Calculated properties

PBEsol ΔSCF on r2SCAN+rVV10 geometries gives a C atom (bonded to 2 H, C and S) of intact adsorbed BuSH on dried amorphous SiO2, with strained, exposed Si and 1.4 free OH per nm² (coverage 0.69 per nm²) (remark: its lab check passed, but had no case like this; one small patch, and a learned potential made the glass; the surface is metastable, as it has a lower form) a core-level C 1s binding energy (from the vacuum level of the adsorbate-free surface, calibrated to one measured line) of 292.11 eV.